formula & symmetry & system & method & remark & result \\
\hline
YPdGe2 & P21/m & (010) surface, 8.5 Å film & optPBE-vdW & - & average DOS within approximately ±0.2 eV of the Fermi level 0.495 states/eV per atom \\
(100) tetragonal In$_3$TiZr$_4$ surface & I4/mmm, #139 & t$_{film}$ = 4.3 Å & GGA-PBEsol & - & average DOS within approximately ±0.2 eV of the Fermi level 1.312 states/eV per atom \\
Ir$_8$V & - & (110)-oriented film, ~11 Å thick ({100} of the parent cubic lattice) & GGA-PBEsol & - & average DOS within approximately ±0.2 eV of the Fermi level 1.102 states/eV per atom \\
(11$\bar{2}$0) rhombohedral HfLaAs$_2$ surface & R$\bar{3}$m, #166 & t$_{film}$ = 10.0 Å & GGA-PBEsol & - & average DOS within approximately ±0.2 eV of the Fermi level 0.363 states/eV per atom \\
(100) tetragonal Os$_2$PuSi$_2$ surface & I4/mmm, #139 & t$_{film}$ = 4.1 Å & r²SCAN & doubtful & average DOS within approximately ±0.2 eV of the Fermi level 0.897 states/eV per atom; spin polarization ratio near the Fermi energy 31.94 %; largest local magnetic moment (spin contribution) 5.019 μ_B \\
orthorhombic Ti$_2$BN & Cmcm, #63 & - & TASK & - & average DOS within approximately ±0.2 eV of the Fermi level 0.325 states/eV per atom \\
Mo2Rh2Pt5 & C2/m & (100) surface, 16.5 Å film & r²SCAN & - & average DOS within approximately ±0.2 eV of the Fermi level 0.882 states/eV per atom \\
Rh3Ga2Al2 & R-3m & - & HISS+SOC & - & average DOS within approximately ±0.2 eV of the Fermi level 0.385 states/eV per atom \\
monoclinic V$_2$PtTe$_6$ & C2/m, #12 & two-dimensional (2D) nanosheet, thickness of 2 layers & HLE17 & - & average DOS within approximately ±0.2 eV of the Fermi level 0.589 states/eV per atom; spin polarization ratio near the Fermi energy 34.84 %; largest local magnetic moment (spin contribution) 2.372 μ_B \\
(110) tetragonal Ga$_4$CoSc$_5$ surface & P4/mmm, #123 & t$_{film}$ = 4.5 Å & HSE & - & average DOS within approximately ±0.2 eV of the Fermi level 0.447 states/eV per atom; spin polarization ratio near the Fermi energy 1.22 %; largest local magnetic moment (spin contribution) 1.806 μ_B \\
(110) tetragonal Al$_3$AuRu$_2$ surface & P4/mmm, #123 & t$_{film}$ = 10.9 Å & r²SCAN & - & average DOS within approximately ±0.2 eV of the Fermi level 0.282 states/eV per atom \\
NiCuAl3 & R3m & (11-20) surface, 4.2 Å film & HSE & doubtful & average DOS within approximately ±0.2 eV of the Fermi level 0.498 states/eV per atom \\